amorphous Hf67Ti25Ta8 oxide by r²SCAN+rVV10 (remark: a learned potential made the glass) => average Z*(Hf) 5.17 e, average Z*(O) -2.52 e, average Z*(Ta) 5.69 e, average Z*(Ti) 4.87 e
a-(MgO)<sub>0.424</sub>(SiO<sub>2</sub>)<sub>0.364</sub>(B<sub>2</sub>O<sub>3</sub>)<sub>0.164</sub>(Al<sub>2</sub>O<sub>3</sub>)<sub>0.048</sub> by r²SCAN+rVV10 (remark: a learned potential made the glass) => average Z*(Al) 2.74 e, average Z*(B) 2.10 e, average Z*(Mg) 2.04 e, average Z*(O) -1.65 e, average Z*(Si) 3.09 e
a-(SnO<sub>2</sub>)<sub>0.56</sub>(ZnO)<sub>0.297</sub>(Al<sub>2</sub>O<sub>3</sub>)<sub>0.103</sub>(In<sub>2</sub>O<sub>3</sub>)<sub>0.04</sub> by r²SCAN+rVV10 (remark: a learned potential made the glass) => average Z*(Al) 2.92 e, average Z*(In) 3.28 e, average Z*(O) -2.05 e, average Z*(Sn) 4.02 e, average Z*(Zn) 2.20 e
amorphous Sb42Se58 by r²SCAN+rVV10 (remark: a learned potential made the glass) => average Z*(Sb) 3.03 e, average Z*(Se) -2.19 e